Calculated properties

Within DFT-PBEsol, ZnCd [R3̄m, No. 166] is found to have an atomic volume of 17.9 Å^3/atom.